Computed values

[PBE] Ba3PbS2O10 in Cm, monoclinic: volumetric mass density = 4.793 g/cc, average distance from each atom to its closest neighbor = 1.822 angstrom, cell length a = 14.47 angstrom, unit cell dimension b = 6.001 angstrom, lattice parameter c = 7.387 angstrom, angle β between the conventional lattice vectors a and c = 114.4 °
[MACE-MPA-0 (machine-learned potential)] MgCdGa4O8 in R3m, rhombohedral (remark: doubtful: the cell and its end members may not have kept one structure): formation energy referenced to the R3m phases of MgGa2O4 and CdGa2O4 = -2.616 meV per atom
[r2SCAN] normal spinel Zn2SnO4, neutral zinc vacancy (V_Zn), 28-atom simulation cell, with respect to the elemental phases: formation enthalpy = 6.39 eV
[PBE+D3(BJ)] TaSnSe4 in P2/m, monoclinic: cell length a = 5.906 angstrom, unit cell dimension b = 3.630 angstrom, lattice parameter c = 6.777 angstrom
[r2SCAN+D3(BJ)] Bi2Sb2SeS5, two-dimensional (2D) nanosheet (remark: doubtful): E_vac − E_VBM = 6.24 eV
[LDA] LiIr in P-6m2, hexagonal (remark: doubtful): average vF = 5.407 10⁵ m/s
[EAM (force field)] WMo2 in Fmmm, orthorhombic, (010) face, thickness t = 11.1 Å: surface energy per unit area = 2.31 J/m^2
[SCAN] HfTiW2O8 in P1, triclinic (remark: doubtful: it includes the strain energy of another functional's geometry): E_form = -2.66 eV/atom
[PBE] WIrO4 in Cmmm, orthorhombic, tantalum incorporated on the tungsten sublattice (Ta_W), substituted fraction x = 1/4: cell length a = 6.609 angstrom, unit cell dimension b = 6.760 angstrom, lattice parameter c = 3.063 angstrom, avg. dopant–NN distance (6 neighbors) = 2.017 angstrom, volume change per atom = 0.600 %
[PBE+D3] β-GaAlO3, magnesium incorporated on the gallium sublattice (Mg_Ga), doped with 25% magnesium: net spin magnetization integrated over the cell = 1 Bohr magnetons, maximum site-projected spin moment = 0.114 Bohr magnetons
[PBE] RbBiO2 in C2/c, monoclinic: cell volume per atom = 22.9 A^3/atom
[r2SCAN] perovskite-type LaRh3B, carbon incorporated on the boron sublattice (C_B), substituted fraction x = 1/8: substitution energy = 1.24 eV
[PBE] Sr2N in R-3m, rhombohedral, (11-20) face, thickness t = 5.8 Å: surface energy per unit area = 0.61 J/m^2
[PBE] Pb2ZrTiO6 in Pm, monoclinic, phosphorus incorporated on the oxygen sublattice (P_O) (next to 1 Zr), substituted fraction x = 1/18: cell length a = 4.006 angstrom, unit cell dimension b = 7.906 angstrom, lattice parameter c = 4.897 angstrom, avg. dopant–NN distance = 2.648 angstrom, volume change per atom = 8.075 %
[PBEsol] N-phase NaNbO3, (11-20) face, thickness t = 5.5 Å: surface energy per unit area = 0.77 J/m^2
[SevenNet-0 (machine-learned potential)] YSc3AlN5 in Cm, monoclinic: highest Γ-point phonon frequency of the simulation cell = 590.9 cm-1